formula  symmetry  system  theory  remark  result
amorphous Ga2O3  -  O atom (bonded to 3 Ga; 3.76 Å from the defect) (the higher in coupling of 2 such) at interstitial H (charge -1; as a hydroxyl; nearest metals Ga at 2.3 Å, Ga at 2.3 Å, Ga at 2.4 Å, Ga at 2.5 Å and Ga at 2.9 Å)  LAK on r2SCAN geometries  such values missed their lab check; a learned potential made the glass; metals trap two of the electrons; includes a lasting rearrangement of the glass  quadrupole coupling C_Q of ¹⁷O 5.70 MHz
gaseous MoO2Cl(OH)  -  name: chloro(hydroxo)dioxomolybdenum  binary-encounter-Bethe (BEB) theory on G0W0 levels//ωB97X-D3(BJ)  not checked against measurements  total electron-impact ionization cross section at 100 eV 12.2 Å²; total electron-impact ionization cross section at 200 eV 10.3 Å²; total electron-impact ionization cross section at 500 eV 6.32 Å²; total electron-impact ionization cross section at 1000 eV 3.90 Å²
(0001) surface of α-Al2O3 with 7.3 HF per nm² adsorbed on the clean surface  -  removal of one surface atom as AlF3(g), 1.37 nm² surface cell  r2SCAN+rVV10  not checked against measurements; a rebuilt layer, which a real surface needn't reach; an upper bound  removal energy (at the easiest site found, with any ligands taken from the surface) 4.15 eV
In-Ga-O in the amorphous phase (In:Ga at. ratio 1:1)  -  O atom (bonded to 1 In and 3 Ga; 3.97 Å from the defect) at an O vacancy holding two H (charge +2; as one H on metal and a hydroxyl; the missing O was bonded to 2 In and 1 Ga; nearest metals Ga at 1.8 Å, In at 2.3 Å, In at 2.9 Å, In at 3.7 Å and Ga at 3.7 Å)  r²SCAN  not checked against measurements; a learned potential made the glass; without the cell's charged background, about 0.2 eV higher per unit of positive charge; with the core hole its sign may differ  initial-state O 1s binding-energy shift (relative to its element's mean in the defect-free film) 0.04 eV; initial-state O 1s binding-energy shift (relative to the same atom without the defect) 0.23 eV
gallium monoarsenide  F-43m  O on As's site at the As core of the perfect 60° dislocation, Burgers vector 1/2⟨110⟩, line along ⟨110⟩, glide plane (111), core structure: glide set, with a 5/7 ring and a single period, one defect per 16.0 Å of line  r²SCAN  this method missed its lab check in Si; the core shifts or is rebuilt, so it depends on the defects' spacing; includes the potential of a charged line, which depends on the cell  binding energy to the dislocation (positive if they attract, charge +1) 1.83 eV; binding energy to the dislocation (positive if they attract, charge -1) 2.09 eV
uncovered (0001) face of ruthenium  -  C atom (bonded to H and 2 C, and to Ru of the surface; C-C 1.44 to 1.45 Å, C-surface Ru 2.42 Å) of intact adsorbed Mo(C6H6)2, adsorbed at a surface density of 0.99 × 10¹⁴ per cm²  r2SCAN ΔSCF on r2SCAN+rVV10 geometries  not checked against measurements; partly dissociated, with a bond stretched by over 18%; at best metastable, as a reacted form is lower  core-level C 1s binding-energy shift (relative to C bonded to H, 2 C and Mo in gaseous Mo(C6H6)2, after adding the adsorbate-free surface's work function) -0.38 eV; initial-state part of the C 1s shift (relative to C bonded to H, 2 C and Mo in gaseous Mo(C6H6)2, after adding the adsorbate-free surface's work function) 2.12 eV; final-state (screening) part of the C 1s shift (relative to C bonded to H, 2 C and Mo in gaseous Mo(C6H6)2, after adding the adsorbate-free surface's work function) -2.50 eV
amorphous SiO2 with 4.1 F per nm²  -  etch step (*O)3SiF + COF2(g) → (*O)2SiF2 + *OCOF (COF2 breaking the Si-O back bond), at the Si that starts bonded to F at 1.56, O at 1.61, O at 1.62 and O at 1.64 Å, whose 1.64 Å bond breaks, 1.45 nm² cell  r2SCAN+rVV10  one patch of a glass that a learned potential made; one site of one small amorphous model; the surface is metastable, as it has a lower form; charges from the smooth valence density  Bader charge of the reacting O atom at the transition state -1.40 e; Bader charge of the reacting Si atom at the transition state 3.28 e; Bader charge of the reacting C atom at the transition state 2.24 e; Bader charge of the reacting F atom at the transition state -0.67 e
amorphous InGaZnO_x (In/Ga/Zn molar ratio 2/1/2)  -  O atom (bonded to 2 In and 1 Ga; 3.39 Å from the defect) at interstitial H (charge -1; as a hydroxyl; nearest metals In at 2.6 Å, In at 2.6 Å, Zn at 2.8 Å, In at 2.9 Å and Zn at 3.1 Å)  r²SCAN  such values missed their lab check; a learned potential made the glass; it may ionize in a larger cell; metals trap two of the electrons, and in HSE06 such forms are almost never as stable as charge +1  quadrupole coupling C_Q of ¹⁷O 4.34 MHz; field-gradient asymmetry η 0.42
adlayer of hfac on Al/Cu-terminated η2-CuAl(001) (axes b < c < a)  -  1.48 nm² cell, hfac: hexafluoroacetylacetonate  rev-vdW-DF2  at best metastable in rev-vdW-DF2; a forced packing, past saturation  work function (3.4 per nm²) 4.98 eV; mean Bader charge per adsorbate (3.4 per nm²) -1.30 e
Hf(NMe2)4 adsorbed on fluorinated anatase TiO2(101), with 5.2 terminal F and 5.2 bridging F per nm²  -  0.86 intact molecules per nm²  rev-vdW-DF2//r2SCAN+rVV10  not checked against measurements; its spin isn't that in which it was relaxed; the gap nearly closes, so it's sensitive to the cell and method; at best metastable, as a reacted form is lower in r2SCAN+rVV10  adsorption energy (negative if bound) -1.74 eV
O vacancy near the interface of HfO2 on SiO2 on Si(110)  -  0.9 Å into the amorphous HfO2 from interface 2, the first interface of SiO2 with HfO2, total charge +1, reaction: H in the O vacancy → the vacancy + H on a nearby anion  r2SCAN + transition-state theory with a kT/h prefactor  one path at one site in one model; not checked against measurements  log10 of the zero-point-corrected forward rate per second (at 125 °C) -26.7; log10 of the zero-point-corrected forward rate per second (at 400 °C) -10.3
amorphous InGaZnO_x (In/Ga/Zn molar ratio 2/3/1)  -  Ga atom (bonded to 4 O at 1.86 to 1.91 Å), quenched, defect-free, sample ID 8  LAK on r2SCAN geometries  such values missed their lab check; a learned potential made the glass  quadrupole coupling C_Q of ⁷¹Ga -11.3 MHz
low-density amorphous InGaZnO4 (5.24 g/cm³)  -  O atom (bonded to 2 In and 1 Ga; 3.76 Å from the defect) at an O vacancy with one H 4.2 Å away (charge -1; as H on metal; the missing O was bonded to 2 In and 1 Zn; the metals nearest to the vacant site are In at 1.6 Å, In at 1.8 Å, Zn at 2.2 Å, Zn at 2.6 Å and In at 3.4 Å)  LAK on r2SCAN geometries  such values missed their lab check; a learned potential made the glass; metals trap two of the electrons, and in HSE06 such forms are almost never as stable as charge +1  quadrupole coupling C_Q of ¹⁷O 6.16 MHz
surface-fluorinated monoclinic HfO2(-111) (F coverage: 18.3 atoms/nm²)  -  reaction Hf(C2H5)3* + F* + C2H6(g) → Hf(C2H5)4* + HF(g) at a top Hf atom (originally bonded to 6 F; already out on the surface, 6.3 Å from its lattice site), after surface restructuring, in a cell of 1.31 nm²  ωB97M-V//r2SCAN+rVV10  not checked against measurements; includes a rearrangement of the surface; the surface has many rebuilt forms, and lower ones may exist; the surface is metastable, as it has a lower form  reaction energy of the ligand's uptake 3.33 eV
O vacancy with added 2 F near the interface of SiO2 on Si0.75Ge0.25(110) strained to Si  -  in the amorphous SiO2, 0.3 Å away from interface 1  HSE06  one site in one model  net spin moment (charge state 0) 0.00 μB
TS2 for Si–Ge cleavage in SiF3-Ge(GeH3)3 (SiGe cluster model) by F⁻ in water  -  3 further explicit waters, etchant at 1 mol/L, associative path; at this point: Si-O forms  B3LYP-D4/C-PCM  -  Si-Ge distance (bond to the leaving group) 2.419 Å; magnitude of the imaginary frequency 64 cm-1; Si-O distance (forming bond) 2.673 Å; angle between the forming bond and the bond to the leaving group 80 degrees
Al_i in amorphous Al2SiO5  -  charge 0 e, most stable site in each amorphous cell, cell-averaged  r²SCAN  not checked against measurements; a learned potential made the glass; charge or spin leaves the guest in some cells  solution energy (against bulk Al) 1.10 eV
gas-phase dissociation TeMe(NHtBu)⁺ → TeMe⁺ + NHtBu  -  -  ωB97M-V//ωB97X-D3(BJ)  not checked against measurements; the ion is at best metastable  dissociation energy at 0 K 3.19 eV
uncovered (111) face of platinum  -  C atom (in C2H6N; bonded to 3 H and N; one of 2 alike) of the adsorbed product of the step Ti(NMe2)4 → Ti(NMe2)3* + NMe2*, adsorbed at a surface density of 0.94 × 10¹⁴ per cm²  PBEsol ΔSCF on r2SCAN+rVV10 geometries  not checked against measurements; the program warned about the relaxation's electronic state; the product may have lower forms  core-level C 1s binding-energy shift (relative to C bonded to 3 H and N in gaseous Ti(NMe2)4, a mean over 8 such atoms, after adding the adsorbate-free surface's work function) 0.00 eV
amorphous phase of GeSe  -  one Ar atom, at one cell's bottleneck, in a ring of 11 Ge and 5 Se atoms, centred 1.83 Å from the nearest atom of the undisturbed glass, closest contact Ar to Se 3.00 Å  transition-state theory on r2SCAN+rVV10  not checked against measurements; a learned potential made the glass; the top is approximate, as no saddle converged; uncertain by an order of magnitude or more; a real film may be far more permeable  log10 of the permeability in mol/(m s Pa) (that cell's, dilute gas, 25 °C) -39.0; log10 of the permeability in mol/(m s Pa) (that cell's, dilute gas, 200 °C) -29.7; log10 of the permeability in mol/(m s Pa) (that cell's, dilute gas, 400 °C) -25.0
CH3F–TiSi2(131) adsorption system (Strukturbericht C54 substrate, Si/Ti termination, Miller indices in the a < b < c setting)  -  -  optB88-vdW//rev-vdW-DF2  the same calculation in rev-vdW-DF2 missed its lab check  adsorption energy (negative if bound) -0.86 eV; formation energy (against CH4(g), HF(g) and H2(g)) 0.22 eV
SiH3SiH2SiH2 adsorbed on Ru/Si-terminated CsCl-type RuSi(110) precovered with 6.2 CO per nm²  -  0.97 nm² cell  rev-vdW-DF2  this method missed its lab check on clean surfaces  formation energy (against SiH4(g) and H2(g)) -1.22 eV
iridium(IV) oxide  P4_2/mnm  vacancy-assisted Sb migration, substituting for Ir, as a complex with a vacant Ir site  r²SCAN  this method missed its lab check; a structure wasn't relaxed in its final electronic state  activation energy of diffusion at a fixed vacancy concentration 4.73 eV
In-Zn-O in the amorphous phase (In:Zn at. ratio 1:3)  -  O atom (bonded to 2 In and 1 Zn; 3.99 Å from the defect) at interstitial H (charge -1; as H on metal; nearest metals Zn at 1.6 Å, Zn at 2.4 Å, Zn at 2.4 Å, Zn at 2.7 Å and Zn at 3.2 Å)  r²SCAN  not checked against measurements; a learned potential made the glass; usually not the lowest form at this charge; includes a lasting rearrangement of the glass; without the cell's charged background, about 0.2 eV higher per unit of positive charge; with the core hole its sign may differ  initial-state O 1s binding-energy shift (relative to its element's mean in the defect-free film) -0.41 eV; initial-state O 1s binding-energy shift (relative to the same atom without the defect) -0.09 eV
BAs (space group F-43m) doped with 5.7×10²⁰ cm⁻³ S occupying 1.56% of the As sublattice  -  periodic dopants in charge state q = 0, undoped lattice parameters from r2SCAN, w/o SOC  LAK on r2SCAN geometries  the same calculation in HSE06 missed its lab check  Fermi level above the valence band edge 1.850 eV; optical effective mass of the electrons 0.360 m_e; unscreened plasma energy 1.48 eV
indium monophosphide  -  defect pair of a P-on-In antisite and Cd on the In site, charge -1, C1 symmetry, local vibrational mode: the 3rd highest of 10, mostly of atoms other than the defect's P, in a phonon gap  r²SCAN  less sure, as it changed much with one k-point  share of the mode's kinetic energy (on a P 2.26 Å from the defect's P) 0.28; share of the mode's kinetic energy (on a nearby P, the highest in share of 3 such) 0.14; share of the mode's kinetic energy (on a nearby P, the 2nd highest in share of 3 such) 0.09; share of the mode's kinetic energy (on a nearby P, the 3rd highest in share of 3 such) 0.07; share of the mode's kinetic energy (on a P 2.28 Å from the defect's P) 0.04
amorphous InGaZnO_x (In/Ga/Zn molar ratio 1/2/1)  -  Ga atom (neighbours O at 1.79, 1.84 and 1.91 Å; H at 1.61 Å; nearest metal Ga at 2.82 Å; 1.61 Å from the defect) at an O vacancy holding one H (charge +1; as H on metal; the missing O was bonded to 1 In and 2 Ga; nearest metals Ga at 1.9 Å, In at 2.1 Å, Ga at 2.4 Å, Zn at 2.8 Å and In at 3.6 Å)  r2SCAN ΔSCF  not checked against measurements; a learned potential made the glass; without the cell's charged background, about 0.2 eV higher per unit of positive charge  core-level Ga 2p binding-energy shift (relative to its element's mean in the defect-free film) 0.37 eV
reaction Ir(MeCp)(cod)* + O* → Ir(cod)* + cyclo[C(CH3)CH(O)CHCHCH]* on Ir(100)  -  cod: 1,5-cyclooctadiene  RPBE//rev-vdW-DF2  this method puts whole depositions too far uphill  reaction energy (each species adsorbed separately) -2.52 eV
amorphous InGaZnO_x (In/Ga/Zn molar ratio 5/1/3)  -  Ga atom (with a share of the trapped electrons; neighbours O at 1.84, 1.92 and 1.98 Å; nearest metal In at 2.86 Å; 1.84 Å from the defect) at an O vacancy holding one H (charge -1; as H on metal; the missing O was bonded to 2 In, 1 Ga and 1 Zn; nearest metals Ga at 1.8 Å, In at 2.1 Å, In at 2.2 Å, Zn at 2.2 Å and In at 3.5 Å)  HSE06 on r2SCAN geometries  such values missed their lab check; a learned potential made the glass; it may ionize in a larger cell; metals trap two of the electrons, and in HSE06 such forms are almost never as stable as charge +1  quadrupole coupling C_Q of ⁷¹Ga -20.6 MHz; field-gradient asymmetry η 0.62
initially bare monoclinic ZrO2(-111), after adsorbing 10.5 HBr per nm²  -  reaction HBr(g) → HBr(surface, split or whole), 1.33 nm² cell  HSE06//r2SCAN+rVV10  not checked against measurements; a rebuilt layer, which a real surface needn't reach  mean reaction energy (from zero up to this coverage) -0.69 eV; mean reaction energy (from 6.8 per nm² up to this coverage) 0.11 eV
AlN(10-10) with one OH on each surface Al atom and one H on each surface N atom  -  Si atom (bonded to 4 Cl, and to 2 O of the surface) of intact adsorbed SiCl4, adsorbed at a surface density of 1.08 × 10¹⁴ per cm²  r2SCAN ΔSCF on r2SCAN+rVV10 geometries  not checked against measurements; the surface is metastable, as it has a lower form; at best metastable, as a reacted form is lower  core-level Si 2p3/2 binding-energy shift (relative to Si bonded to 4 Cl in gaseous SiCl4) -2.15 eV; initial-state part of the Si 2p3/2 shift (relative to Si bonded to 4 Cl in gaseous SiCl4) -0.87 eV; final-state (screening) part of the Si 2p3/2 shift (relative to Si bonded to 4 Cl in gaseous SiCl4) -1.28 eV
gallium monophosphide  -  Ga vacancy, net spin moment: 3 μB for charge 0, 2 μB for charge -1  HSE06  the spin is unsure; such barriers missed their lab check, and real ones can be far lower  Marcus capture barrier (electron capture at charge 0) 2.14 eV; Marcus capture barrier (hole capture at charge -1) 0.06 eV